crystal & space group & system & theory & remark & result \\
\hline
TiS & P63/mmc & Co substituting for Ti, 1 in 18 & r2SCAN+rVV10 & - & degree of spin polarisation around E$_{F}$ 0.71 %; highest spin moment of any atom 1.876 μB \\
IrBaO$_{5}$ & P$\bar{1}$ & Ni$_\text{Ir}$ defect, 1 in 4 & DFT (r2SCAN) & - & degree of spin polarisation around E$_{F}$ -26.91 %; total magnetic moment per cell 2.836 μB; highest spin moment of any atom 0.786 μB \\
B2 RuV & Pm$\bar{3}$m & Ge$_\text{V}$ defect, 25% Ge & optB88-vdW & - & degree of spin polarisation around E$_{F}$ 52.40 %; total magnetic moment per cell 2.55 μB; highest spin moment of any atom 0.868 μB \\
L12 InNi$_{3}$ & - & Mn$_\text{In}$ defect, 1 in 8 & optB86b-vdW & doubtful: the average over energy may be far from the value at the Fermi level itself, and can even change the other way & degree of spin polarisation around E$_{F}$ -15.56 % \\
Mn$_{3}$Nb$_{2}$Ti & P4/mmm & (110) surface plane, 4.2 Å film & AM05 & doubtful & degree of spin polarisation around E$_{F}$ -27.58 % \\
Pd$_{6}$VTa & P4/mmm & Zr$_\text{Ta}$ defect, 1 in 4 & DFT (r2SCAN) & doubtful: the average over energy may be far from the value at the Fermi level itself, and can even change the other way & degree of spin polarisation around E$_{F}$ 67.93 % \\
Hf$_{3}$Te$_{2}$ & I4/mmm & Fe$_\text{Hf}$ defect (13-fold site), 1 in 15 & r2SCAN+rVV10 & - & degree of spin polarisation around E$_{F}$ 3.48 % \\
SnVZrSe$_{6}$ & Cm & atomically thin sheet, 1 layer & DFT (LDA) & doubtful & degree of spin polarisation around E$_{F}$ 50.88 % \\
VFr$_{2}$Br$_{6}$ & Fm$\bar{3}$m & Fe$_\text{V}$ defect, 1 in 4 & DFT (r2SCAN) & - & degree of spin polarisation around E$_{F}$ 70.10 %; total magnetic moment per cell 7 μB; highest spin moment of any atom 3.870 μB \\
Fe$_{2}$YGeP & I4mm & neutral Fe$_\text{P}$ defect, 25-atom cell & SCAN+rVV10 & - & degree of spin polarisation around E$_{F}$ -25.48 %; total magnetic moment per cell 20.96 μB; highest spin moment of any atom 2.252 μB \\
MnCaSb$_{2}$ & P4/nmm & (100) surface plane, 4.3 Å film & hybrid DFT (HSE06) & not the ground state; doubtful & degree of spin polarisation around E$_{F}$ -72.06 % \\
Ni$_{2}$PtCo & I$\bar{4}$m2 & - & DFT (r2SCAN) & - & degree of spin polarisation around E$_{F}$ -71.31 %; highest spin moment of any atom 2.057 μB \\